DFT results

Q: What does r2SCAN+U give for Ac<sub>3</sub>PuO<sub>7</sub> (space group Cmcm)?
A: The net magnetic moment is 0.27 μB per atom.

Q: What does r2SCAN meta-GGA give for V<sub>4</sub>FeRu<sub>5</sub> (space group P4/mmm)?
A: The net magnetic moment is 0.21 μB per atom.

Task: estimate the r2SCAN+U result for Sr<sub>3</sub>Co<sub>2</sub>TaO<sub>9</sub> (space group C2).
Answer: net magnetic moment 0.00 μB per atom

Task: estimate the r2SCAN meta-GGA result for Sc<sub>6</sub>Ni<sub>2</sub>Cu (space group Immm).
Answer: net magnetic moment 0.00 μB per atom